Q: What does r²SCAN+rVV10 give for the reaction SiH3CH3(g) → SiH2CH3* + H* (dissociative adsorption) at the two atoms of one dimer (bare Ge and bare Ge) on clean Ge(001)-2×1, strained by −1.5% in its plane (2.48 nm² cell)?
A: The transition-state interatomic distance of the Si–Ge bond made in the reaction is 2.72 Å, the transition-state interatomic distance of the H–Ge bond made in the reaction is 1.66 Å, the TS bond length of the Si–H bond that is cleaved is 1.82 Å and the minimum possible magnitude of the imaginary frequency at the saddle point is 251 cm-1.